Calculated properties

At the ωB97M-V/SMD//B3LYP-D4 level, the aqueous cleavage of the Ge-O bond of Ge(OH)3-OGe(OH)3 (a cluster model of GeO2) by HCl (3 further explicit waters, etchant at 1 mol/L, its parts already together, associative path) (remark: this method missed its lab check) shows a gas-phase electronic part of the Gibbs energy barrier at 25 °C of -142.1 kJ/mol, a continuum solvation part of the Gibbs energy barrier at 25 °C of 87.4 kJ/mol, a zero-point part of the Gibbs energy barrier at 25 °C of 16.3 kJ/mol, a thermal enthalpy part of the Gibbs energy barrier at 25 °C of -1.9 kJ/mol and an entropic (-TΔS) part of the Gibbs energy barrier at 25 °C of 60.9 kJ/mol.